According to r2SCAN meta-GGA, L1₁-ordered CuPt has a platinum phonon band centre of 126 cm⁻¹ and a copper phonon band centre of 156 cm⁻¹. At the r2SCAN meta-GGA level, Ca2La3Sb3O14 in R-3m shows a calcium phonon band centre of 222 cm⁻¹, a lanthanum phonon band centre of 136 cm⁻¹, an antimony phonon band centre of 237 cm⁻¹ and an oxygen phonon band centre of 419 cm⁻¹. According to r2SCAN meta-GGA, pyrochlore yttrium dititanate has an yttrium phonon band centre of 153 cm⁻¹, a titanium phonon band centre of 275 cm⁻¹ and an oxygen phonon band centre of 420 cm⁻¹. According to r2SCAN+rVV10, SrBi2O4 in C2/m has a strontium phonon band centre of 135 cm⁻¹, a bismuth phonon band centre of 115 cm⁻¹ and an oxygen phonon band centre of 370 cm⁻¹.